Computed values

Formula	Symmetry	System	Theory	Result
orthorhombic NiMg$_2$Pr	Cmcm, No. 63	-	r2SCAN meta-GGA	shear modulus μ 26 GPa; Young modulus 66 GPa
hexagonal AsF$_5$	P6$_3$/mmc, No. 194	-	r2SCAN+rVV10	calculated electronic band gap 5.80 eV
hexagonal Ca$_2$NI	P6$_3$/mmc, No. 194	-	AFQMC on cohesion (against r2SCAN)	AFQMC correction to the cohesive energy -0.09 eV/atom
hexagonal VGaO$_3$	P6$_3$/mmc, No. 194	-	r2SCAN+DMFT on the frontier bands at 600 K, paramagnetic	paramagnetic bandgap E$_g$ from DMFT in the frontier-band subspace 2.62 eV; long-lived local moment from DMFT on the frontier bands 2 μB
Fe4Ni	Fmmm	(115) surface	r2SCAN meta-GGA	work function Φ 4.86 eV
orthorhombic ZrAsS	Immm, No. 71	-	HSE06+D3	volume 18.1 Å3/atom
Cu2Ga2Te3Se	C2	-	r2SCAN meta-GGA	bulk modulus B 58 GPa
rhombohedral CaBaNI(01$\bar{1}$8) surface	R$\bar{3}$m, No. 166	-	r2SCAN+rVV10	surface energy σ 0.39 J m⁻²